## In3AlBi4 (space group P-42m)
r²SCAN+rVV10 results
ρ: 8.31 g/cm³
decomposition energy (negative if stable): 51 meV/atom
crystal binding energy relative to isolated atoms: 2.71 eV atom⁻¹
electronic DOS g(E_F): 0.23 per eV per atom

## half-Heusler LiMgP
r2SCAN meta-GGA results
ρ: 1.92 g/cm³
decomposition energy (negative if stable): -89 meV/atom
crystal binding energy relative to isolated atoms: 3.13 eV atom⁻¹

## CaNb16O40 (space group I4/mmm)
r2SCAN meta-GGA results
ρ: 4.52 g/cm³
decomposition energy (negative if stable): 17 meV/atom
crystal binding energy relative to isolated atoms: 6.74 eV atom⁻¹
electronic DOS g(E_F): 0.09 per eV per atom

## Hf3P2S3 (space group P21/m)
r²SCAN+rVV10 results
ρ: 6.84 g/cm³
decomposition energy (negative if stable): 148 meV/atom
crystal binding energy relative to isolated atoms: 5.99 eV atom⁻¹
electronic DOS g(E_F): 0.06 per eV per atom

## bismuth copper indium selenide (BiCuInSe4) (space group R-3m)
r²SCAN+rVV10 results
ρ: 6.69 g/cm³
crystal binding energy relative to isolated atoms: 3.31 eV atom⁻¹
electronic DOS g(E_F): 0.187 per eV per atom

## Nb5Tc3O23 (space group R3)
r2SCAN meta-GGA results
ρ: 4.02 g/cm³
decomposition energy (negative if stable): 28 meV/atom
crystal binding energy relative to isolated atoms: 5.94 eV atom⁻¹

## MgScHfTiO6 (space group R3)
r2SCAN meta-GGA results
ρ: 5.78 g/cm³
decomposition energy (negative if stable): 75 meV/atom
crystal binding energy relative to isolated atoms: 6.80 eV atom⁻¹

## chromium indium arsenide (Cr2InAs3) (space group P-6m2)
r2SCAN meta-GGA results
ρ: 6.56 g/cm³
decomposition energy (negative if stable): 102 meV/atom
crystal binding energy relative to isolated atoms: 3.29 eV atom⁻¹
electronic DOS g(E_F): 0.27 per eV per atom

## nickel titanium oxide (Ni3TiO5) (space group P-1)
r²SCAN+U results
ρ: 5.59 g/cm³

## ruthenium vanadium oxide (RuV2O7) (space group Fmmm)
r²SCAN+rVV10 results
ρ: 3.81 g/cm³
decomposition energy (negative if stable): 140 meV/atom
crystal binding energy relative to isolated atoms: 5.63 eV atom⁻¹

## manganese chromium oxide (Mn6CrO7) (space group P-4m2)
r²SCAN+U results
ρ: 4.51 g/cm³
decomposition energy (negative if stable): 54 meV/atom

## Y2MoO5 (space group P-1)
r2SCAN meta-GGA results
ρ: 5.66 g/cm³
decomposition energy (negative if stable): 9 meV/atom
crystal binding energy relative to isolated atoms: 6.77 eV atom⁻¹

## CoGaGeO5 (space group Cc)
r²SCAN+U results
ρ: 6.41 g/cm³
decomposition energy (negative if stable): 84 meV/atom

## Ba2GaO3 (space group P21)
r2SCAN meta-GGA results
ρ: 5.42 g/cm³
crystal binding energy relative to isolated atoms: 5.07 eV atom⁻¹

## ScTaO3S (space group P2/c)
r²SCAN+rVV10 results
ρ: 6.35 g/cm³
decomposition energy (negative if stable): 61 meV/atom
crystal binding energy relative to isolated atoms: 7.00 eV atom⁻¹

## cobalt molybdenum nitride (Co3MoN4) (space group Pmn21)
r2SCAN meta-GGA results
ρ: 6.04 g/cm³
decomposition energy (negative if stable): 127 meV/atom
crystal binding energy relative to isolated atoms: 4.92 eV atom⁻¹

## WC-type molybdenum phosphide
r²SCAN+rVV10 results
ρ: 7.35 g/cm³
crystal binding energy relative to isolated atoms: 5.50 eV atom⁻¹
electronic DOS g(E_F): 0.364 per eV per atom
experimental value: density 7.34 g/cm³

## Ti2C (dititanium carbide) (space group Pn-3m)
r2SCAN meta-GGA results
ρ: 3.79 g/cm³
decomposition energy (negative if stable): 905 meV/atom
crystal binding energy relative to isolated atoms: 5.51 eV atom⁻¹
electronic DOS g(E_F): 0.93 per eV per atom

## SmPt3Al9 (space group R32)
DFT (PBEsol) results
ρ: 7.13 g/cm³
decomposition energy (negative if stable): 4 meV/atom
electronic DOS g(E_F): 0.15 per eV per atom

## vanadium zinc carbide (VZnC) (space group P-3)
r2SCAN meta-GGA results
ρ: 6.03 g/cm³
decomposition energy (negative if stable): 85 meV/atom
crystal binding energy relative to isolated atoms: 4.91 eV atom⁻¹
electronic DOS g(E_F): 0.43 per eV per atom

## gallium vanadium oxide (Ga3VO6) (space group Pbca)
r²SCAN+U results
ρ: 5.33 g/cm³
decomposition energy (negative if stable): 35 meV/atom

## chromium iridium oxide (Cr2IrO6) (space group P42/mnm)
r2SCAN meta-GGA results
ρ: 7.32 g/cm³
decomposition energy (negative if stable): -5 meV/atom
crystal binding energy relative to isolated atoms: 5.25 eV atom⁻¹
electronic DOS g(E_F): 0.18 per eV per atom

## Pd2Au2MoTe5 (space group P-3)
r²SCAN+rVV10 results
ρ: 9.41 g/cm³
decomposition energy (negative if stable): 75 meV/atom
crystal binding energy relative to isolated atoms: 3.70 eV atom⁻¹
electronic DOS g(E_F): 0.38 per eV per atom

## copper zinc oxide (Cu2ZnO2) (space group P212121)
r2SCAN meta-GGA results
ρ: 5.70 g/cm³
decomposition energy (negative if stable): 147 meV/atom
crystal binding energy relative to isolated atoms: 3.80 eV atom⁻¹